When bismuth incorporated on the tellurium sublattice (site 5 of 5) in monoclinic ordered Mg0.2Hg0.8Te [Cm] (1 out of 15) is calculated with vdW-DF (remark: doubtful: it includes the strain energy of another functional's geometry), the substitution energy is 1.44 eV.
We ran DFT (r2SCAN) on a (100) film of SrPd4Si4 (about 8 Å thick (on the ordered crystal's own axes)) and found that its density of states within about 0.2 eV of the Fermi level is 0.255 states/eV per atom.